Computed values

According to r2SCAN+U, Gd2 Ni2 O5 [No. 11] has a Js of 0.00 T and a magnetic energy difference ΔE = E_other − EFM (lowest-energy other order) of -8 meV per magnetic atom.

According to r²SCAN, Cd1 K4 P2 Rb2 Te1 [No. 123] has a volume of 38.0 Å3/atom.

At the PBEsol+DMFT at 600 K level, BaCoO3 [Pm-3m] (double counting: following, bands: pbesol, kelvin: 600) shows a magnetic-ion PDOS normalized to the total DOS at the poorer DMFT gap edge (0 when the gap is absent or determined by a wide band) of 0.00 %.

According to vdW-DF-cx, S7 Sb4 Te1 Tl4 [No. 1] has a crystal density of 6.35 g/cm3 and a formation energy with respect to competing phases of 40 meV per atom.

According to r2SCAN+rVV10, Na2CdOF2 [P4/nmm] has a bulk modulus K of 83 GPa.

According to HSE06, hematite (Fe2O3) has a mean AM spin splitting at the HSE06 level of 0.090 eV.

According to r2SCAN+rVV10, Bi5 Sc1 Sn3 [No. 156] has a ΔEf of -0.10 eV/atom.

According to r²SCAN, Be1 O4 Se1 [No. 82] has a magnetic moment of 0.00 μB per atom.

At the r²SCAN level, SrAl3Ge2 [C2/m] shows a crystal density of 3.72 g/cm3, a formation energy with respect to competing phases of 150 meV per atom, a cohesive energy Ec of 3.65 eV/atom and a DOS(EF) of 0.24 per eV per atom.

At the r²SCAN level, C1 Os3 Zr5 [No. 123] shows a G-modulus of 96 GPa and a Young's modulus E of 249 GPa.

At the r²SCAN level, In1 N1 Zr1 [No. 156] shows a ΔEf of -1.14 eV/atom.

At the r2SCAN+rVV10 level, Cr2 Se6 Zn1 Zr1 [No. 10] shows a crystal density of 5.50 g/cm3, a formation energy with respect to competing phases of 13 meV per atom and a cohesive energy Ec of 4.20 eV/atom.

At the r²SCAN level, N4 Sr2 Ti1 Zn2 [No. 14] shows a ΔEf of -0.92 eV/atom.

At the r2SCAN+U level, Cr2 Gd4 Mg1 Mn1 O12 [No. 2] (remark: the magnetic order is undecided) shows a magnetic energy difference ΔE = E_other − EFM (lowest-energy other order) of -10 meV per magnetic atom.

At the HSE06 level, Zn2PN3 [Imm2] shows a theoretical minimum direct band gap of 2.99 eV.

At the PBEsol+DMFT at 600 K with a fixed double counting, paramagnetic level, Nb2Mn2Fe2Si5 [Ibam] (double counting: fixed, kelvin: 600) shows a band gap of the paramagnetic state from DMFT of 0.0 eV, a correlation-induced mass enhancement calculated with DMFT of 1.80, a Sommerfeld coefficient γ per formula unit from DMFT of 55.1 mJ/(mol K²), a maximum single-axis long-lived local moment of the paramagnetic phase from DMFT of 0.80 μB and a largest equal-time local moment along one axis in DMFT of 2.12 μB.